## monoclinic Pb4H8N2S2 [C2/c]
rVV10 results
remark: without LO-TO splitting
maximum zone-center phonon frequency (no LO-TO splitting): 3245 cm^-1

## NiAu4Cu3 [Pmmm]
EAM (force field) results
remark: doubtful: it relaxed to a cell whose proportions differ from the given one's by over 8%; without LO-TO splitting
maximum zone-center phonon frequency (no LO-TO splitting): 200 cm^-1

## rhombohedral BaNiCu2 intermetallic [R3m]
MACE-MPA-0 (machine-learned potential) results
remark: without LO-TO splitting
maximum zone-center phonon frequency (no LO-TO splitting): 212 cm^-1

## IrRuNi4Al6 [I4mm]
DFT (PBEsol) results
remark: without LO-TO splitting
maximum zone-center phonon frequency (no LO-TO splitting): 392 cm^-1

## CuNiPt2 [P-1]
PET-OMat-S (machine-learned potential) results
remark: without LO-TO splitting
maximum zone-center phonon frequency (no LO-TO splitting): 226 cm^-1

## orthorhombic Au6SnBi intermetallic [Pmm2]
DFT (PBEsol) results
remark: without LO-TO splitting
maximum zone-center phonon frequency (no LO-TO splitting): 141 cm^-1

## monoclinic niobium vanadium molybdenum carbide Nb3VMoC5 [Cm]
PET-OMat-S (machine-learned potential) results
remark: without LO-TO splitting
maximum zone-center phonon frequency (no LO-TO splitting): 652 cm^-1

## cubic YbAg2 intermetallic [Fd-3m]
PET-OMat-S (machine-learned potential) results
remark: without LO-TO splitting
maximum zone-center phonon frequency (no LO-TO splitting): 224 cm^-1

## tetragonal copper aluminum telluride CuAlTe2 [P4_2/m]
PET-OMat-S (machine-learned potential) results
remark: without LO-TO splitting
maximum zone-center phonon frequency (no LO-TO splitting): 348 cm^-1

## monoclinic Ta5W2 intermetallic [C2/m]
hybrid DFT (HSE06) results
remark: without LO-TO splitting
maximum zone-center phonon frequency (no LO-TO splitting): 180 cm^-1

## tetragonal NbRhNi2 intermetallic [P4/mmm]
DFT (PBEsol) results
remark: without LO-TO splitting
maximum zone-center phonon frequency (no LO-TO splitting): 249 cm^-1

## monoclinic Tl2TaCl2Br4 [C2/m]
MACE-MPA-0 (machine-learned potential) results
remark: without LO-TO splitting
maximum zone-center phonon frequency (no LO-TO splitting): 282 cm^-1

## trigonal In4B2P5Sb [P3m1]
PET-OMat-S (machine-learned potential) results
remark: without LO-TO splitting
maximum zone-center phonon frequency (no LO-TO splitting): 730 cm^-1

## monoclinic barium yttrium nitride Ba5YN6 [C2/m]
MACE-MPA-0 (machine-learned potential) results
remark: without LO-TO splitting
maximum zone-center phonon frequency (no LO-TO splitting): 351 cm^-1

## tetragonal beryllium oxide BeO [P4_2/mnm], +1% equibiaxial strain in (001)
DFT (PBEsol) results
remark: without LO-TO splitting
maximum zone-center phonon frequency (no LO-TO splitting): 961 cm^-1
experiment: unstrained BeO (bromellite, P63mc): highest zone-centre phonon 1097 cm⁻¹ (Raman)

## triclinic C11H15CuCl2N2O2 [P1]
rVV10 results
remark: doubtful: the cell isn't fully relaxed; without LO-TO splitting
maximum zone-center phonon frequency (no LO-TO splitting): 3389 cm^-1

## tetragonal Ta2Mo3 intermetallic [I4/mmm]
hybrid DFT (HSE06) results
remark: without LO-TO splitting
maximum zone-center phonon frequency (no LO-TO splitting): 271 cm^-1

## orthorhombic La3Cu intermetallic [Imm2]
PET-OMat-S (machine-learned potential) results
remark: without LO-TO splitting
maximum zone-center phonon frequency (no LO-TO splitting): 112 cm^-1

## AlB2-type U2Ti
PET-MAD-S 1.6 (machine-learned potential) results
remark: without LO-TO splitting
maximum zone-center phonon frequency (no LO-TO splitting): 153 cm^-1

## tetragonal Nb2Ru3 intermetallic [I4/mmm]
MACE-MPA-0 (machine-learned potential) results
remark: without LO-TO splitting
maximum zone-center phonon frequency (no LO-TO splitting): 228 cm^-1

## rhombohedral titanium bismuth ruthenium oxide TiBi2RuO6 [R3]
DFT (r2SCAN) results
remark: without LO-TO splitting
maximum zone-center phonon frequency (no LO-TO splitting): 662 cm^-1

## orthorhombic Sc2MnCo3 intermetallic [Cmmm]
PET-OMat-S (machine-learned potential) results
remark: without LO-TO splitting
maximum zone-center phonon frequency (no LO-TO splitting): 274 cm^-1

## cubic Pd7Al intermetallic [Fm-3m]
PET-MAD-S 1.6 (machine-learned potential) results
remark: without LO-TO splitting
maximum zone-center phonon frequency (no LO-TO splitting): 244 cm^-1

## orthorhombic barium titanium oxide Ba2Ti2O5 [Pmmm]
MACE-MPA-0 (machine-learned potential) results
remark: without LO-TO splitting
maximum zone-center phonon frequency (no LO-TO splitting): 467 cm^-1

## triclinic C6H14N4O4Te2 [P-1]
rVV10 results
remark: without LO-TO splitting
maximum zone-center phonon frequency (no LO-TO splitting): 3417 cm^-1

## tetragonal lanthanum iron carbide LaFe2C2 [I4/mmm]
PET-OMat-S (machine-learned potential) results
remark: without LO-TO splitting
maximum zone-center phonon frequency (no LO-TO splitting): 585 cm^-1

## triclinic C22H24O4 [P-1]
SevenNet-l3i5+D3(BJ) (machine-learned potential) results
remark: without LO-TO splitting
maximum zone-center phonon frequency (no LO-TO splitting): 3205 cm^-1

## AgCu [P4/mmm]
DFT (PBEsol) results
remark: without LO-TO splitting
maximum zone-center phonon frequency (no LO-TO splitting): 216 cm^-1

## monoclinic Y4CoCuPd intermetallic [P2/m]
SevenNet-l3i5 (machine-learned potential) results
remark: without LO-TO splitting
maximum zone-center phonon frequency (no LO-TO splitting): 181 cm^-1

## trigonal CsKSF6 [P312]
SevenNet-l3i5 (machine-learned potential) results
remark: without LO-TO splitting
maximum zone-center phonon frequency (no LO-TO splitting): 532 cm^-1

## MoCo2Al [Fm-3m]
EAM (force field) results
remark: without LO-TO splitting
maximum zone-center phonon frequency (no LO-TO splitting): 284 cm^-1

## tetragonal ordered Ge0.5Si0.5O2 [I4_1md], -3% equibiaxial strain in (001)
DFT (r2SCAN) results
remark: without LO-TO splitting
maximum zone-center phonon frequency (no LO-TO splitting): 980 cm^-1